DFT results

amorphous Si3N4 with surface densities of 4.3 NH2 and 4.3 NH per nm², reaction N-H* + HfCp(NMe2)3 → N-Hf(C5H5)(NMe2)2* + HNMe2 (HfCp(NMe2)3 = (cyclopentadienyl)tris(dimethylamido)hafnium) at a full inhibitor layer of trichloro(propyl)silane (bound by Si(nPr)Cl3 + H* → SiC3H7Cl2* + HCl; 2.6 per nm²), 1.16 nm² supercell, gas pressure 10 Pa / transition-state theory on optB88-vdW//r2SCAN+rVV10 (remark: not checked against measurements; from a constrained structure, not a true saddle; its edge-sharing tetrahedra may be unusually reactive; one patch of a glass that a learned potential made; the final products' energy is unknown; the slab has a lower form; with estimated vibrations) / log10(net TOF / s⁻¹) at 150 °C, without competing reactions: -34.0 / log10(net TOF / s⁻¹) at 250 °C, without competing reactions: -28.3 / log10(net TOF / s⁻¹) at 350 °C, without competing reactions: -24.4
Ni2Si [Pnma], Ti on Si's site / r2SCAN + defect scattering theory (remark: not checked against measurements) / orientationally averaged specific residual resistivity (dilute limit): 20.4 μΩ cm per at.% / a-axis residual resistivity per atomic percent in the dilute limit: 20.1 μΩ cm per at.% / dilute-limit defect resistivity per at.% for current along b: 19.3 μΩ cm per at.% / dilute-limit defect resistivity per at.% for current along c: 21.8 μΩ cm per at.%
aqueous reaction with reactants H2O2 and Si(OH)(GeH3)(SiH3)2 and products H2O and Si(OH)(GeH3)(SiH3)(OSiH3), solutes in molecular (undissociated) form, 1 M in pure water, implicit solvation only / DLPNO-CCSD(T)/CBS//B3LYP-D4 plus ωB97M-V/SMD solvation (remark: checked against only a few measurements) / free-energy change ΔG from reactants to products at 25 °C: -527.3 kJ/mol
6-cation-layer brookite TiO2(001) slab in vacuum, reference cell for hkl: 9.2 × 5.4 × 5.1 Å, adsorbate loading per face: 5 HF per 50 Å² / r2SCAN+rVV10 (remark: not checked against measurements) / cation layer 1–2 spacing (surface layer = 1, avg. of both sides): 2.568 Å / cation layer 2–3 spacing (surface layer = 1, avg. of both sides): 2.567 Å / cation layer 3–4 spacing (surface layer = 1, avg. of both sides): 2.568 Å